{"compound": "Ru(0001), with a full layer of H in fcc hollows", "system": "surface Ru atom (bonded to 2 H and 9 Ru; level with the adsorbate-free surface's top heavy atom; one of 2 alike) beside reacted hexafluorobutadiene (turned into C4HF6 (with H from the slab, on Ru)), coverage 0.99 per nm²", "method": "RPBE ΔSCF on r2SCAN+rVV10 geometries", "remark": "its lab check passed, but had no case like this; other products may be lower", "Ru 3d5/2 binding energy (referenced to the Fermi level, calibrated to one measured line) [eV]": 279.73, "Ru 3d5/2 chemical shift referenced to the substrate's own Ru 3d5/2 line [eV]": -0.27}
{"compound": "bare RuAl(110)", "system": "Ru atom (bonded to 6 C, and to Al of the surface) of intact adsorbed (benzene)(1,3-cyclohexadiene)ruthenium, coverage 1.00 per nm²", "method": "RPBE ΔSCF on r2SCAN+rVV10 geometries", "remark": "its lab check passed, but had no case like this; partly dissociated, with a bond stretched by over 18%; its calibration, in a metal, may not carry over; at best metastable, as a reacted form is lower; less sure for a transition metal in a compound", "Ru 3d5/2 binding energy (referenced to the Fermi level, calibrated to one measured line) [eV]": 280.06}